DFT results

* HCl adsorbed on GaN(0001), with OH on three in four of the top Ga atoms and H2O on the rest, coverage 0.95 per nm², intact: rev-vdW-DF2//r2SCAN+rVV10 (remark: not checked against measurements; the slab has an unscreened polarization field; the surface is metastable, as it has a lower form; at best metastable, as a reacted form is lower in r2SCAN+rVV10) adsorption energy (negative if bound) -0.42 eV
* Langmuir–Hinshelwood step cyclo[C(CHCH)CHCHCHCH](a) + O(a) → cyclo[C(CHC)CHCHCHCH](a) + OH(a) over Ir(111): r2SCAN+rVV10//rev-vdW-DF2 (remark: not checked against measurements) surface reaction energy ΔE, each adsorbate in its own cell 0.32 eV
* low-density a-InGaZnO4 model with ρ = 4.75 g·cm⁻³, Zn atom (bonded to 4 O; 3.54 Å from the defect) at an O vacancy (charge 0; the missing O was bonded to 1 In and 3 Zn; nearest metals Zn at 1.6 Å, In at 1.6 Å, Zn at 2.3 Å, Zn at 3.0 Å and Zn at 3.1 Å): LAK on r2SCAN geometries (remark: such values missed their lab check; a learned potential made the glass; includes a lasting rearrangement of the glass; the sign means little, as η is near 1) ⁶⁷Zn NMR quadrupolar coupling parameter C_Q 23.6 MHz
* the reaction Al(C2H5)(Cp)* → Al(Cp)* + C2H5* on Al-terminated RuAl(100): optB88-vdW//rev-vdW-DF2 (remark: the same calculation in rev-vdW-DF2 missed its lab check) forward activation barrier from the adsorbed reactant 0.63 eV